Computed values

Crystal & Symmetry & Case & Method & Theoretical band gap [eV] \\
\hline
rhombohedral AlPd$_{2}$Fe$_{2}$ & R$\bar{3}$m & at the lattice parameters of Fe$_{2}$Co$_{2}$Al & HISS & 0.00 \\